First-principles data

Q: What does HSE06+D3 give for a sheet of Sb$_{2}$STe$_{2}$ [#166] (2L)?
A: The cleavage energy is 0.3 J m-2.

Q: What does HSE06 give for BaSO4 [Pnma]?
A: The ΔE$_{f}$ is -2.4 eV atom⁻¹.
In the lab, it shows a formation enthalpy of -1465 kJ/mol, or -2.531 eV/atom (barite, 298 K).

Q: What does PBEsol+DMFT give for Nb5Cu [P2/m]?
A: The largest long-lived d-shell local moment in the paramagnetic state is 0.151 Bohr magnetons, the max. d-shell μ$_{inst}$ is 1.763 Bohr magnetons and the quasiparticle mass enhancement is 1.113.

Task: estimate the r²SCAN result for LaScNi$_{4}$ [#216].
Answer: unit cell dimension a 7.092 Å